Calculated properties

| formula | symmetry | system | theory | remark | result |
|---|---|---|---|---|---|
| CrTi<sub>8</sub>WC<sub>10</sub> | C2/m | neutral Cr-on-Ti antisite defect (site 3 of 4), 40-atom simulation cell, with respect to the elemental phases | SevenNet-0 (machine-learned potential) | - | formation energy 2.28 eV |
| BiPdCa | Pnma | - | PBEsol | - | cell volume per atom 23.5 Å^3/atom |
| GaPt<sub>2</sub>CaSi(100) surface | P4/nmm | film 8.3 angstroms in thickness | HSE06 | - | work function φ 3.93 eV |
| GaS | R-3m | Al atom occupying a Ga lattice site, x_Al = 12.5% | HSE06+D3 | - | lattice parameter a 3.589 Å; lattice parameter c 23.79 Å; average nearest-neighbor distance at the 4-coordinate dopant site 2.339 Å; relative change in volume per atom 0.117 % |
| SnZrS<sub>2</sub>Se<sub>2</sub> | Cc | neutral S-site vacancy (3-fold site), 24-atom simulation cell, with respect to the elemental phases | PBEsol | - | formation energy 1.35 eV |
| Ti4Pt3 | R-3 | neutral Ti vacancy (site 2 of 3), 28-atom cell | optPBE-vdW | - | electronic density of states near the Fermi level (within about 0.4 eV) 1.012 states/eV per atom |
| W | Pm-3n | - | LDA | - | electronic density of states near the Fermi level (within about 0.4 eV) 0.444 states/eV per atom |
| Hf3NbC2Si2 | P3m1 | - | PBEsol | - | elastic stiffness coefficient c<sub>33</sub> 319.1 GPa; elastic stiffness coefficient c<sub>44</sub> 154.4 GPa; isotropic Poisson ratio (VRH) 0.270; longitudinal sound velocity v<sub>l</sub> (polycrystalline) 5.651 km s⁻¹; S-wave velocity of the polycrystalline material 3.173 km s⁻¹; θ<sub>D</sub> from elastic constants 428.9 K |
| PdPtRuTa | Pmmm | neutral interstitial O atom, 32-atom simulation cell, with respect to the elemental phases | MACE-MPA-0 (machine-learned potential) | - | formation energy 0.05 eV |
| ZnAuCsSe<sub>2</sub> | Cmme | Al atom occupying a Zn lattice site, x_Al = 12.5% | HSE06 | - | calculated maximum bandgap in the neighbourhood of the Fermi energy 2.651 eV; calculated electronic gap between occupied and empty levels 0.000 eV |
| Ge<sub>2</sub>Bi<sub>3</sub>SbTe<sub>8</sub> | Cm | - | r2SCAN+rVV10 | doubtful: it includes the strain energy of another functional's geometry | excess enthalpy over a mechanical mixture of R3m GeSb<sub>2</sub>Te<sub>4</sub> and R3m GeBi<sub>2</sub>Te<sub>4</sub> 0.966 meV per atom |
| Ca3Pd4Al4 | I-42m | neutral Al vacancy, 33-atom cell, from the pure elements | r2SCAN | - | formation energy 1.62 eV |